formula, symmetry, theory, states at the Fermi level [per eV per atom]
A15 Mo3Ga, -, r2SCAN, 0.44
ScMg2In, Cmcm, r2SCAN, 0.44
AuGaAl, P42/mmc, r2SCAN, 0.29
ScTaAg, P4/nmm, r2SCAN, 0.59